Computed values

We ran r2SCAN+rVV10 on the (110) surface of MnFeNi (space group I4mm) (3.4 Å film) and found that its work function Φ is 4.4 eV.